Simulation summary

compound, space group, system, functional, remark, surface energy [J/m²]
Ca2NiAlO5, Ima2, (411) surface, r²SCAN, -, 1.45
Fe13Pt3, Pm-3m, (110) surface, r²SCAN, -, 2.29
Pd7Au3 (310) surface, "C2/m, no. 12", -, r²SCAN, -, 1.52
LiCaAs (210) surface, "Pnma, no. 62", -, r²SCAN, -, 0.79
Fe3NiN (211) surface, "Pm-3m, no. 221", -, r²SCAN, -, 1.93
GeSe2 (010) surface, "Ibam, no. 72", -, r2SCAN+rVV10, -, 0.14
LiMoS2 (-111) surface, "P-1, no. 2", -, r2SCAN+rVV10, perhaps lowered by a distortion, 0.77
Si2BP (114) surface, "I-42d, no. 122", -, r2SCAN+rVV10, may be polar, 1.94
Fe5Co6Ge (011) surface, "Immm, no. 71", -, r²SCAN, -, 2.51
ZrPdSn, F-43m, (110) surface, r²SCAN, -, 1.83
Zn2Ge2AsP3, C2, (100) surface, r²SCAN, -, 0.91
YNi4Ga6 (10-11) surface, "P-6m2, no. 187", spin-restricted, r²SCAN, -, 1.46
Ti5Si3 (10-10) surface, "P63/mcm, no. 193", -, r²SCAN, -, 2.44
Ti3NbIn2N2 (10-10) surface, "P3m1, no. 156", -, GGA-PBEsol, -, 1.68
Ag6Al5, Cm, (401) surface, r²SCAN, -, 0.78
Sr2BeO3 (011) surface, "Cmce, no. 64", -, r²SCAN, -, 0.79